Calculated properties

According to HSE06, LaScSe2 (R-3m) has a calculated band gap E_g of 0.00 eV.
At the r²SCAN level, a rock-salt indium monoselenide(001) slab (8.7 Å thick film) shows a calculated band gap E_g of 0.00 eV. Experimentally, bulk InSe (phase not stated) has a band gap of 1.32 eV (0 K).
At the AM05 level, Cs3Ag3P2 (R-3m) shows a calculated largest spacing between adjacent energy levels near the Fermi level of 1.493 eV and a calculated E_gap (HOMO-LUMO) of 1.493 eV.
According to vdW-DF3-opt1, a La6PtZn5(010) slab (Cmmm) (7.8 Å thick film) has a near-Fermi-level density of states (DOS, window half-width ≈ 0.2 eV) of 1.096 states/eV per atom.
At the optPBE-vdW level, the (010) surface of InGa2As2Sb (Cm) (10.5 Å film) shows an electron affinity (EA) of 4.22 eV.
At the HSEsol level, neutral silicon on the cobalt site (next to 2 Hf and 6 Si) in Hf3Co2Ni2Si5 (Pmm2) (supercell of 24 atoms) shows a near-Fermi-level density of states (DOS, window half-width ≈ 0.4 eV) of 0.178 states/eV per atom.
According to WC, Ge substituting for Sn in SrSnO3 (Imma) (1 in 6) (remark: doubtful: it includes the strain energy of another functional's geometry) has a substitutional energy of 0.18 eV.
At the r²SCAN level, GaAl4P4As (Cm) shows an a-axis length of 12.92 angstrom, a unit cell dimension b of 3.897 angstrom and a unit cell dimension c of 9.540 angstrom.
At the vdW-DF-C09 level, lead replacing silver in Co2NiAg (I4/mmm) (site fraction 1/9) (remark: doubtful: it includes the strain energy of another functional's geometry) shows a substitutional energy of 0.34 eV.
According to PET-OMat-S (machine-learned potential), CdPbAsSb (Cm) has a Hill shear modulus of 10.73 GPa, an E_VRH of 29.10 GPa, a Hill-averaged Poisson ratio of 0.356, a longitudinal acoustic velocity (polycrystalline average) of 2.767 km/s, a polycrystalline shear wave velocity of 1.310 km/s and a Debye temperature Θ_D from the average sound velocity of 135.1 K.
According to PET-OMAD-S (machine-learned potential), Hf3TiTa4Si4 (Amm2) has a B_0 of 160 GPa.
According to MACE-MPA-0 (machine-learned potential), zirconium tritelluride (P2_1/m) (remark: doubtful: it includes the strain energy of another functional's geometry) has an enthalpy of formation of -0.73 eV atom⁻¹.
According to r²SCAN, Pt5Ag7 (Pm) has an a-axis length of 8.054 angstrom, a unit cell dimension b of 2.811 angstrom and a unit cell dimension c of 8.627 angstrom.
At the PET-OMat-S+D3(BJ) (machine-learned potential) level, chlorine replacing sulfur (next to 3 Hf) in HfPt2S2Se4 (P3m1) (site fraction 1/8) shows a substitutional energy of -0.11 eV.
According to r²SCAN, a BaMnP2Se8(10-10) slab (P-3) (10.5 Å thick film) has an ionization potential (IP) of 5.89 eV.
According to PBEsol, the (100) surface of LaPtGe3 (I4mm) (4.5 Å film) has a surface energy per unit area of 0.94 J/m².
At the HSE06 level, a V3GaC(110) slab (Cmcm) (5.7 Å thick film) (remark: doubtful: it includes the strain energy of another functional's geometry) shows a surface energy per unit area of 2.94 J/m².
According to r2SCAN+SOC, a neutral titanium monovacancy in MgTiPt6 (P4/mmm) (32-atom simulation cell, with respect to the elemental phases) (remark: doubtful: it includes the strain energy of another functional's geometry) has a defect formation energy of 4.73 eV.
At the r²SCAN level, AgInSe2 (Fdd2) shows a calculated band gap E_g of 0.37 eV. Measurements on AgInSe2 (I-42d) find a band gap of 1.18 eV.
According to r²SCAN, Ba3SiO (Imma) has an a-axis length of 7.564 angstrom, a unit cell dimension b of 10.78 angstrom and a unit cell dimension c of 7.574 angstrom.
At the r²SCAN level, a NaAlSi(100) slab (P4/nmm) (8.2 Å thick film) shows an average nearest-neighbour interatomic distance of 2.689 angstrom, a z_max − z_min of the slab's atomic positions of 6.168 angstrom and a shortest nearest-neighbor distance of 2.425 angstrom.
At the PBEsol level, antimony replacing selenium in Cd3S2Se (Fdd2) (site fraction 1/4) shows a substitutional energy of 2.31 eV.
At the HSE06 level, cobalt replacing rhodium in RhPtGe2 (Pmn2_1) (site fraction 1/8) shows a near-Fermi-level density of states (DOS, window half-width ≈ 0.4 eV) of 0.143 states/eV per atom.
According to HSEsol, a (001)-oriented film of Ca2CdO3 (slab thickness ca. 10 Å, Miller indices {110} referred to the underlying cubic lattice) has a calculated minimum direct band gap of 2.653 eV.